At the ωB97X-D3(BJ) level, gaseous Co(CO)2(NO)(NCMe)⁻ (doublet, in loosely held pieces, anion of: (acetonitrile)dicarbonyl(nitrosyl)cobalt) shows a Co Hirshfeld charge of -0.12 e and a net Hirshfeld spin population at the Co site of -0.76.
According to ωB97X-D3(BJ), gaseous CoCp(C4H6) (name: (butadiene)(cyclopentadienyl)cobalt) has a Co Hirshfeld charge of 0.10 e, a total Hirshfeld charge of the cyclopentadienyl group of 0.00 e and a Hirshfeld charge on the butadiene ligand of -0.09 e.